Computed values

crystal & system & method & remark & result \\
\hline
amorphous SiO2 with 4.1 Si-CH3 per nm² & etch step (*O)3Si(CH3) + H2O(g) → (*O)2Si(CH3)(OH) + *OH (H2O breaking the Si-O back bond), at the Si that starts bonded to O at 1.61, O at 1.64, O at 1.66 and C at 1.84 Å, whose 1.66 Å bond breaks, 1.45 nm² cell & r2SCAN+rVV10 & not checked against measurements; one patch of a glass that a learned potential made; one site of one small amorphous model & adsorption energy before reaction (negative if bound) -0.41 eV; reaction energy (from the separated reactants to the product, at the best site found) -1.39 eV \\
Si(001)-(2×1):H & reaction GaCH3(g) + H* → GaH(CH3)* (insertion in a surface bond) at a surface Si atom, slab area 2.36 nm² per cell & HSE06-D3(BJ)//r2SCAN+rVV10 & not checked against measurements & adsorption energy before reaction (negative if bound) -0.81 eV; reaction energy (from the separated reactants to the product) -1.35 eV \\